DFT results

Q: What does PBEsol give for MoNi2 (Cmcm)?
A: The longitudinal wave velocity of the polycrystalline aggregate is 6.279 km s⁻¹, the speed of sound (shear waves, polycrystal) is 3.125 km s⁻¹ and the elastic Debye temperature θD is 457.5 K.

Q: What does MACE-MPA-0 (machine-learned potential) give for BCo3Hf (Pm-3m)?
A: The longitudinal wave velocity of the polycrystalline aggregate is 5.708 km s⁻¹, the speed of sound (shear waves, polycrystal) is 3.096 km s⁻¹ and the elastic Debye temperature θD is 455.9 K.

Task: estimate the r²SCAN result for AlN2Ti (P4/mmm).
Answer: longitudinal wave velocity of the polycrystalline aggregate 10.70 km s⁻¹, speed of sound (shear waves, polycrystal) 6.458 km s⁻¹ and elastic Debye temperature θD 1021 K

Q: What does PBEsol give for La4Te2Se2H3F (Cm)?
A: The longitudinal wave velocity of the polycrystalline aggregate is 4.588 km s⁻¹, the speed of sound (shear waves, polycrystal) is 2.686 km s⁻¹ and the elastic Debye temperature θD is 321.8 K.